Computed values

V<sub>2</sub>Pt<sub>3</sub> in I4/mmm, no. 139 was studied in PET-OMAD-S (machine-learned potential), where its modulus of rigidity (Hill average) equals 122.0 GPa, its Young's modulus (Voigt–Reuss–Hill average) equals 315.8 GPa, its C11 equals 474.7 GPa, its C12 equals 109.3 GPa, its C13 equals 181.6 GPa and its C33 equals 402.6 GPa.
Within PET-MAD-S 1.6+D3(BJ) (machine-learned potential), Zr<sub>2</sub>SnS<sub>6</sub> in P-3m1, no. 164 ((0001) biaxial strain, ε<sub>∥</sub> = -3.6%, ε<sub>⊥</sub> = 0) is found to have a strain energy of 32.34 meV per atom and a mean in-plane stress σ<sub>∥</sub> (positive = tensile) of -6.720 GPa.
Within rVV10, V3Mn4Ga in Pmmm (remark: doubtful) is found to have a magnetic moment per atom of 0.23 Bohr magnetons per atom.
Within MACE-MPA-0+D3(BJ) (machine-learned potential), Ta<sub>4</sub>Ir<sub>5</sub>As<sub>5</sub> in I-4, no. 82 is found to have a volume per atom of 18.8 Å³ per atom.
Zr<sub>2</sub>N<sub>2</sub>O in I4/mmm, no. 139 (+1% isotropic strain within the (100) plane) was studied in SCAN+rVV10, where its volume per atom equals 17.8 Å³ per atom.
GaAlSe<sub>3</sub> in Cmc2<sub>1</sub>, no. 36 (+2% strain applied along the [001] axis) was studied in PET-OMat-S+D3(BJ) (machine-learned potential), where its strain energy equals 2.874 meV per atom and its stress along the uniaxial loading direction (positive for tension) equals 1.944 GPa.
Within PBEsol, Ga4AlInN6 in R3 is found to have a C13 of 94.31 GPa, a C33 of 345.3 GPa, a C44 of 83.45 GPa, a polycrystalline Poisson's ratio ν (Hill average) of 0.271, a hardness (Vickers, empirical estimate) of 14.65 GPa and a v<sub>L</sub> (polycrystal) of 7.229 km s⁻¹.
Within HSE06+D3, HfS<sub>2</sub>Br<sub>2</sub> in C2/m, no. 12 (+3% isotropic strain within the (001) plane) is found to have a volume per atom of 27.9 Å³ per atom.